DFT results

- hydroxylated w-ZnO(0001) with a bridging OH coverage of 5.6 nm⁻², I atom (in I3Sn; bonded to Sn) of the adsorbed product of the step O-H* + SnI4 → O-SnI3* + HI, coverage 0.92 per nm²: r2SCAN ΔSCF on r2SCAN+rVV10 geometries (remark: its lab check passed, but had no case like this; the slab has an unscreened polarization field; the slab's own field lowers the top's lines by roughly 0.2 eV against the substrate's; the product may have lower forms; less sure, as electrons probably drifted into a level that the hole pulls down) I 3d5/2 BE (vs. E_vac of the adsorbate-free surface, one-point calibration to experiment) 623.35 eV
- pristine NiSi(010) in the Pnma setting with b as the smallest lattice parameter, I atom (bonded to Si, and to Ni of the surface) of intact adsorbed SiI4, coverage 0.89 per nm²: r2SCAN ΔSCF on r2SCAN+rVV10 geometries (remark: its lab check passed, but had no case like this; the thin slab distorts; the surface is metastable, as it has a lower form; partly dissociated, with a bond stretched by over 18%; at best metastable, as a reacted form is lower) I 3d5/2 core-level binding energy (CLBE, Fermi-level reference, aligned to one measured peak) 619.59 eV
- Ir(111) with a quarter monolayer of O adsorbed at fcc hollows in a (2×2) pattern, I atom (bonded to 3 Ir of the surface) of reacted TiI4 (split into I3Ti (on Ir and O) and I (on Ir)), coverage 0.98 per nm²: RPBE ΔSCF on r2SCAN+rVV10 geometries (remark: its lab check passed, but had no case like this; other products may be lower) I 3d5/2 core-level binding energy (CLBE, Fermi-level reference, aligned to one measured peak) 619.79 eV
- NH-terminated TiN(111) (1 ML of NH on the sites of the next N layer), I atom (no bond to the surface; accepting 3 H bonds from N; one of 2 alike) of reacted SiH2I2 (split into SiH2 (on N) and 2 × I (with no bond to the surface)), coverage 1.08 per nm²: RPBE ΔSCF on r2SCAN+rVV10 geometries (remark: its lab check passed, but had no case like this; an idealized termination; other products may be lower; a charge-transfer final state, so the main line may lie higher) I 3d5/2 core-level binding energy (CLBE, Fermi-level reference, aligned to one measured peak) 617.83 eV
- clean Si-Co-Si trilayer-terminated CoSi2(111), I atom (bonded to Ti, and to Co and Si of the surface; one of 2 alike) of intact adsorbed TiI4, coverage 0.91 per nm²: RPBE ΔSCF on r2SCAN+rVV10 geometries (remark: its lab check passed, but had no case like this; partly dissociated, with a bond stretched by over 18%; at best metastable, as a reacted form is lower) I 3d5/2 core-level binding energy (CLBE, Fermi-level reference, aligned to one measured peak) 619.77 eV
- bare monoclinic HfO2(-111), I atom (in I3Si; bonded to Si) of reacted SiI4 (split into I3Si (on Hf and O) and I (on Hf)), coverage 0.76 per nm²: PBEsol ΔSCF on r2SCAN+rVV10 geometries (remark: its lab check passed, but had no case like this; other products may be lower) I 3d5/2 BE (vs. E_vac of the adsorbate-free surface, one-point calibration to experiment) 625.91 eV
- clean Cu2O(111) surface, I atom (in H2ISi; bonded to Si, and to Cu of the surface) of reacted SiH2I2 (split into H2ISi (on Cu and O) and I (on Cu)), coverage 0.81 per nm²: r2SCAN ΔSCF on r2SCAN+rVV10 geometries (remark: its lab check passed, but had no case like this; another termination may be more stable; the surface is metastable, as it has a lower form; includes a rearrangement of the slab; other products may be lower) I 3d5/2 BE (vs. E_vac of the adsorbate-free surface, one-point calibration to experiment) 625.79 eV